Simulation summary

According to detailed balance with unit sticking on rev-vdW-DF2, Sc(MeCp)3 adsorbed on Al/Sc-terminated Al3Sc(111) (remark: this method missed its lab check on binding energies) has a log10 of the thermal desorption rate constant k_des in s⁻¹ at 200 °C of 2.3, a log10 of the thermal desorption rate constant k_des in s⁻¹ at 300 °C of 5.2 and a log10 of the thermal desorption rate constant k_des in s⁻¹ at 400 °C of 7.2.
At the detailed balance with unit sticking on r2SCAN+rVV10//rev-vdW-DF2 level, CH₃NCH₂ on the Hf/N-terminated (100) surface of HfN (remark: the same calculation in rev-vdW-DF2 missed its lab check on binding energies; the program warned about an electronic state) shows a log10 of the thermal desorption rate constant k_des in s⁻¹ at 200 °C of -8.5, a log10 of the thermal desorption rate constant k_des in s⁻¹ at 300 °C of -4.1 and a log10 of the thermal desorption rate constant k_des in s⁻¹ at 400 °C of -1.0.
According to detailed balance with unit sticking on rev-vdW-DF2, IrCl(CO)₃/IrSi(011), Si-terminated, axes b < a < c (remark: this method missed its lab check on binding energies; some starts fell apart, so it may be short-lived) has a log10 of the thermal desorption rate constant k_des in s⁻¹ at 200 °C of -12.9, a log10 of the thermal desorption rate constant k_des in s⁻¹ at 300 °C of -7.5 and a log10 of the thermal desorption rate constant k_des in s⁻¹ at 400 °C of -3.8.
At the detailed balance with unit sticking on rev-vdW-DF2 level, CH3CCH adsorbed on Si-terminated CoSi2(111) (remark: this method missed its lab check on binding energies) shows a log10 of the thermal desorption rate constant k_des in s⁻¹ at 200 °C of -6.4, a log10 of the thermal desorption rate constant k_des in s⁻¹ at 300 °C of -2.2 and a log10 of the thermal desorption rate constant k_des in s⁻¹ at 400 °C of 0.7.